Simulation summary

We ran rVV10 on a neutral Ge monovacancy (site 1 of 3) in Ge₅Te₆ in C2/m (periodic cell with 33 atoms) and found that its mean radial shift ⟨Δr⟩ of the defect's first neighbours (negative if inward) is -0.063 Å and its largest host-atom relaxation distance is 0.242 Å.
We ran MS0 on AuSn(110) in Pm-3m (d_slab = 7.4 Å) and found that its average DOS within approximately ±0.2 eV of the Fermi level is 0.465 states/eV per atom.
We ran r2SCAN meta-GGA on BaPt₂GeBi(010) in P2₁/m (d_slab = 7.0 Å) and found that its average DOS within approximately ±0.2 eV of the Fermi level is 0.539 states/eV per atom.
When a neutral Ti monovacancy (site 1 of 2) in CoTi₃S₆ in R-3 (periodic cell with 30 atoms) is calculated with DFT-LDA (remark: doubtful: the result may owe much to the strain of another method's geometry), the total magnetic moment per cell is 0.742 μB and the max. atomic spin moment ms is 0.649 μB.
When a Hf substitutional on Nb (next to 8 Nb) in RuNb₃ in Fm-3m (1 out of 24) is calculated with rev-vdW-DF2 (remark: doubtful: the k-mesh, or the interpolation on it, may be too coarse), the average DOS within approximately ±0.4 eV of the Fermi level is 0.638 states/eV per atom.
We ran DFT (PBEsol) on CuRbCl₃(100) in I4/mmm (d_slab = 6.8 Å) and found that its ionisation energy is 6.43 eV.
When an Al substitutional on Ge (site 6 of 8) in SnGe₈Si₃ in P1 (1 out of 16) is calculated with r2SCAN meta-GGA, the substitutional energy is 0.42 eV.
When an As substitutional on S in In₂GeSTe₂ in I4mm (1 out of 5) is calculated with DFT (PBEsol), the substitutional energy is 0.61 eV.